Simulation summary

* Y3Ag3Al7Ge in P1, far pair: PBEsol D(E) averaged from about 0.4 eV below to about 0.4 eV above EF 0.390 states/eV per atom
* monoclinic Sn₂Ge₃ in Cm, neutral interstitial O atom, 30 atoms per supercell: r2SCAN D(E) averaged from about 0.4 eV below to about 0.4 eV above EF 0.071 states/eV per atom
* rhombohedral TiTa₂NbMo₄ in R3̄m, neutral vacancy on the Nb sublattice, 32 atoms per supercell: HSE03 D(E) averaged from about 0.4 eV below to about 0.4 eV above EF 0.806 states/eV per atom
* tetragonal Ni₇GaP₂ in I4/mmm, neutral vacancy on the Ni sublattice (12-fold site), 50 atoms per supercell: PBEsol D(E) averaged from about 0.4 eV below to about 0.4 eV above EF 0.533 states/eV per atom
* 4Hb-TaS₂: HSE06+D3(BJ) D(E) averaged from about 0.4 eV below to about 0.4 eV above EF 0.407 states/eV per atom
* Pt5AlSn in P4/mmm, neutral Sn-on-Pt antisite (11-fold site), 28-atom cell: WC D(E) averaged from about 0.4 eV below to about 0.4 eV above EF 0.268 states/eV per atom
* TiCoSi in P4/nmm, neutral Ti-on-Si antisite, 24-atom cell: mBEEF D(E) averaged from about 0.4 eV below to about 0.4 eV above EF 0.674 states/eV per atom
* rhombohedral Co₃PdNi₃ in R3: r2SCAN D(E) averaged from about 0.4 eV below to about 0.4 eV above EF 0.978 states/eV per atom, degree of spin polarisation around EF -73.77 %, highest spin moment of any atom 2.009 μ_B
* orthorhombic Nb₅B₂As in Fmmm, neutral vacancy on the As sublattice, 32 atoms per supercell: r2SCAN D(E) averaged from about 0.4 eV below to about 0.4 eV above EF 0.437 states/eV per atom
* hexagonal Ti₅Ge₃ in P6₃/mcm, Ta on the Ge site, 1 of 12 replaced: SOGGA D(E) averaged from about 0.4 eV below to about 0.4 eV above EF 0.851 states/eV per atom
* ZrNb2P in Cmcm, neutral P-on-Nb antisite, 24-atom cell: PBEsol D(E) averaged from about 0.4 eV below to about 0.4 eV above EF 0.524 states/eV per atom
* hexagonal Zn₄Al₃ in P6₃/m: LDA D(E) averaged from about 0.4 eV below to about 0.4 eV above EF 0.352 states/eV per atom
* monoclinic TiNb₂Si₅Ge in C2: r2SCAN+SOC D(E) averaged from about 0.4 eV below to about 0.4 eV above EF 0.274 states/eV per atom, enthalpy of mixing ΔH_mix from the C222 end members TiNb₂Ge₆ and TiNb₂Si₆ 10.82 meV/atom
* ZrCo3B2 in R-3m, Hf substituting for Zr (site 1 of 2), 1 in 6: PBEsol D(E) averaged from about 0.4 eV below to about 0.4 eV above EF 0.553 states/eV per atom
* hexagonal Ca₂Cu₃Ge in P6₃/mmc: r2SCAN+D3(BJ)-ATM D(E) averaged from about 0.4 eV below to about 0.4 eV above EF 0.391 states/eV per atom
* orthorhombic Ca₂MgAu₃Al₄ in C222, Pb on the Al site (site 1 of 3), 1 of 12 replaced: r2SCAN+SOC D(E) averaged from about 0.4 eV below to about 0.4 eV above EF 0.454 states/eV per atom
* tetragonal Ti₂IrSi₂ in P4/mbm, Au on the Ir site, 1 of 8 replaced: GAM D(E) averaged from about 0.4 eV below to about 0.4 eV above EF 0.544 states/eV per atom
* tetragonal CaPt₇Bi₂P₂ in I4/mmm, neutral vacancy on the P sublattice, 24 atoms per supercell: r2SCAN+SOC D(E) averaged from about 0.4 eV below to about 0.4 eV above EF 0.417 states/eV per atom
* tetragonal ScRhIn₅ in P4/mmm, neutral vacancy on the Rh sublattice, 28 atoms per supercell: optB88-vdW D(E) averaged from about 0.4 eV below to about 0.4 eV above EF 0.417 states/eV per atom
* PtSnV2Se8 in C2/m: rVV10 D(E) averaged from about 0.4 eV below to about 0.4 eV above EF 0.629 states/eV per atom, degree of spin polarisation around EF 55.66 %, isotropic shear modulus μ (Hill approximation) 20.20 GPa, VRH Young's modulus 52.61 GPa, highest spin moment of any atom 1.277 μ_B, Hill-averaged Poisson ratio 0.302
* tetragonal IrO₂ in P4₂/mnm, Pb on the Ir site, 1 of 8 replaced: PBEsol D(E) averaged from about 0.4 eV below to about 0.4 eV above EF 0.462 states/eV per atom
* tetragonal TaVGe in P4/nmm: LDA D(E) averaged from about 0.4 eV below to about 0.4 eV above EF 0.604 states/eV per atom
* cubic NbCo₄Ag in F4̄3m, neutral vacancy on the Ag sublattice, 24 atoms per supercell: PBEsol D(E) averaged from about 0.4 eV below to about 0.4 eV above EF 1.321 states/eV per atom, degree of spin polarisation around EF -47.47 %, total magnetic moment per cell 13.12 μ_B, highest spin moment of any atom 1.088 μ_B
* W3VS7Te in P1: HSE06+D3(BJ) (remark: doubtful) D(E) averaged from about 0.4 eV below to about 0.4 eV above EF 0.223 states/eV per atom